[AM05] L10 FeNi, (110)-oriented surface, film 5.2 angstroms in thickness: density of states within about 0.2 eV of the Fermi energy = 1.010 states/eV per atom, spin polarization near the Fermi level = -61.37 %, maximum spin magnetic moment on a single atom = 2.943 Bohr magnetons